First-principles data

TaCr2Mn (F-43m) / LDA / lowest optical-branch frequency at the BZ center (negative for an imaginary mode) 228.4 cm^-1
La-Zn compound La₇Zn (Fm3̄m, cubic) / r2SCAN / volume 33.0 Å³/atom
ordered Ta₀.₅Nb₀.₅MoC (P3m1, trigonal) / r2SCAN / resistivity ρ at 300 K 14.0 μΩ·cm
MgCuP (P63mc) / SCAN0 / calculated band gap 1.83 eV
Ir2InGa (P4/mmm) / LDA (remark: doubtful) / ⟨vF⟩ 8.117 10⁵ m/s
silver copper antimonide AgCuSb (F4̄3m, cubic) / HSE06 / electronic DOS in a window of about ±0.2 eV centered on the Fermi energy 0.296 states/eV per atom / ⟨vF⟩ 11.45 10⁵ m/s / Hill-averaged shear modulus GH 20.58 GPa / isotropic Young's modulus in the Voigt–Reuss–Hill (VRH) scheme 56.90 GPa / stiffness matrix element C11 100.5 GPa / stiffness matrix element C12 70.98 GPa
YSc2InN4 (P4/mmm) / SOGGA (remark: doubtful) / hole effective mass mh* harmonically averaged over directions 0.545 mₑ
copper tin sulfide Cu₂SnS₃ (Imm2, orthorhombic), at 12 GPa / HSE06 (remark: without LO-TO splitting) / highest-frequency Γ mode without LO–TO splitting 424 cm^-1
ordered HfSeTe₀.₇₅S₀.₂₅ (P3m1, trigonal) / r2SCAN+D3(BJ) / highest Γ-point phonon frequency of the simulation cell 284.6 cm^-1 / energy of mixing ΔE_mix (reference states: HfSeTe and HfSeS, both in space group P3m1) 5.036 meV per atom
ordered Hf₀.₅Zr₀.₅N (P3̄m1, trigonal) / OFR2 (remark: doubtful: it includes the strain energy of another functional's geometry) / formation enthalpy -1.96 eV per atom
ScRbC₂S₄O₂ (P1̄, triclinic) / r2SCAN+D3(BJ)-ATM (remark: doubtful) / electron effective mass m* 1.10 mₑ
La3YSc4S12 (Pm) / MACE-MPA-0 (machine-learned potential) / Hill-averaged shear modulus GH 33.75 GPa / isotropic Young's modulus in the Voigt–Reuss–Hill (VRH) scheme 87.79 GPa / νH 0.301 / isotropic aggregate VP 5.471 km s⁻¹ / aggregate shear-wave velocity VS 2.922 km s⁻¹ / Debye temperature from elastic constants 344.3 K
In2PbBr2I2 (C2/m) / PBEsol / volume 36.7 Å³/atom
ordered LuTa₀.₅Nb₀.₅Se₄ (C2, monoclinic) / PET-OMat-S (machine-learned potential) / formation enthalpy -1.03 eV per atom
Y₂S₂Te (P3̄m1, trigonal) / PBEsol / formation enthalpy -1.92 eV per atom
thallium zinc indium chloride TlZnInCl₆ (P312, trigonal) / PBEsol (remark: without LO-TO splitting) / highest-frequency Γ mode without LO–TO splitting 269 cm^-1